Computed values

Ag6AlCo (No. 123) ((001)-plane biaxial strain: +2.25%, cell clamped out of plane) was studied in PBEsol+DMFT, where its maximum dynamically screened moment of a d shell in the paramagnetic state equals 1.804 μB and its maximum equal-time d-shell moment equals 1.921 μB.